Computed values

Mn-Fe-In compound Mn₂FeIn (F4̄3m, no. 216) / HSE06 (remark: not the ground state; doubtful; without LO-TO splitting) / highest optical phonon frequency at Γ: 199 1/cm
magnesium cadmium zinc sulfide (MgCd₃Zn₃S₇) (R3m, no. 160) / revM11 (remark: doubtful: the k-mesh, or the interpolation on it, may be too coarse) / calculated band gap: 11.7 eV
SrAl2Te4 (P4/nbm), -3% biaxial strain in the (110) plane, other dimensions held / HSE06 / calculated Eg (direct): 1.924 eV
InAl₂NAs₂ (P3m1, no. 156), (0001) plane strained biaxially by -1.5%, remaining dimensions unchanged / r2SCAN / mean nearest-neighbor separation: 2.191 Å / d_min(In–first shell): 2.283 Å / distance from indium to the furthest atom in its first coordination sphere: 2.283 Å